First-principles data

CaSnO2 (R3m) by PW91 => direction-averaged hole mass mh (harmonic mean) 1.601 m_0